crystal  space group  case  method  VBM depth below vacuum [eV]
gadolinium copper oxide Gd3CuO6  P-1  (110) surface, film 8.8 angstroms in thickness  HISS  7.07
KGeF2Cl  P21/m  (010) surface, 8.8 Å film  vdW-DF-C09  6.03